WSeS (P-3m1), N on S's site by r2SCAN+rVV10 with HSE06 band edges -> transition level above valence band (0/-1) 0.32 eV, transition level below conduction band (0/-1) 1.07 eV